First-principles data

HSE predicts that Ac2Ni3O9 in I23 has a theoretical least direct gap of 2.33 eV.
r²SCAN gives WNiB(112) in Pnma (non-spin-polarized) a surface energy of 3.12 J/m2.
r²SCAN+rVV10 with independent particles and G0W0's gap, where absorption reaches 1 per μm predicts that Cs2Mg3Te4 in Ibam (gap: G0W0, wavelength: 589, thickness: 500) (remark: 0.38 eV above the gap) has a photon energy at which absorption reaches 1 per μm of 4.66 eV.
r²SCAN gives RuNb<sub>3</sub>O<sub>10</sub> in I4/mmm a density of 4.64 g/cm³, an energy above competing phases of 55 meV/atom and a cohesive energy of 6.23 eV/atom.